{"compound": "β-Si3N4(10-10) functionalized with NH2 at 4.5/nm² and NH at 4.5/nm²", "system": "band of the Si-N stretch of NH2 bonded to Si (mixed with the antisymmetric Si-N stretch of NH bonded to two Si; 4 modes per cell) at the reacting site before the step N-H* + Hf(NMe2)4 → N-Hf(NMe2)3* + HNMe2, A_cell = 1.3 nm²", "method": "rev-vdW-DF2", "remark": "not checked against measurements", "infrared intensity (per cell, field normal to the surface) [km/mol]": 120}
{"compound": "[GeCl(OH)2]⁻ dissolved in water", "system": "singlet trigonal-pyramidal species", "method": "B3LYP-D4/C-PCM with no outer waters", "O-H bond length of the most positive H [Å]": 0.970, "zero-point energy [kJ/mol]": 68.4, "coordination number of Ge": 3}